{"formula": "BaPtAs2O8", "sg": "C2/m", "xc": "DFT-PBEsol", "average volume per atom [Å³/atom]": 14.4}